Simulation summary

DFT-r2SCAN predicts that IrPa<sub>2</sub>As in R-3m, No. 166 has a shear modulus of 32 GPa and an elastic modulus (E) of 89 GPa.

optB86b-vdW gives HgSe6Br2 in C2/m a calculated energy gap of 0.91 eV.

DFT-PBE gives NiZrGe in Pnma, No. 62 a D<sub>calc</sub> of 7.80 g/cc, a signed distance to the hull of all other phases (positive above) of -71 meV/atom, an E<sub>coh</sub> per atom of 5.69 eV atom⁻¹ and a DOS at E<sub>F</sub> of 0.20 per eV per atom.

DFT-r2SCAN predicts that Au<sub>7</sub>Li in Im-3m, No. 229 has a cell volume per atom of 17.3 Å3/atom.

DFT-r2SCAN gives Hg6Si3Te11 in P1 (no spin) a cell volume per atom of 35.0 Å3/atom.

DFT-r2SCAN predicts that Mn2FeTaO6 in R-3 has a ΔH<sub>f</sub> of -2.32 eV atom⁻¹.

DFT-r2SCAN predicts that Co<sub>4</sub>KSe<sub>4</sub> in I4/mmm, No. 139 has a magnetic moment of 0.00 μB/atom.

DFT-r2SCAN gives Ga<sub>6</sub>Ni<sub>4</sub>Co in P4/mmm, No. 123 a magnetic moment of 0.00 μB/atom.

r2SCAN+U predicts that V<sub>2</sub>MnO<sub>5</sub> in Cmcm, No. 63 has a signed distance to the hull of all other phases (positive above) of 24 meV/atom.

DFT-r2SCAN predicts that α-titanium monoxide has a D<sub>calc</sub> of 4.95 g/cc, a signed distance to the hull of all other phases (positive above) of 55 meV/atom, an E<sub>coh</sub> per atom of 6.51 eV atom⁻¹ and a DOS at E<sub>F</sub> of 0.12 per eV per atom. Experiment gives it a density of 4.93 g/cm³ (α, monoclinic, theoretical density). Experiment gives TiO (phase not stated) a cohesive energy of 1238.8 kJ/mol (atomisation enthalpy at 298 K).

DFT-r2SCAN gives Fe2SeS3 in P21 a D<sub>calc</sub> of 5.73 g/cc, a signed distance to the hull of all other phases (positive above) of 42 meV/atom and an E<sub>coh</sub> per atom of 3.88 eV atom⁻¹.

DFT-r2SCAN gives Ni<sub>2</sub>Co<sub>2</sub>CaB<sub>4</sub> in P4<sub>2</sub>mc, No. 105 (spin-paired calculation) a compression modulus of 216 GPa.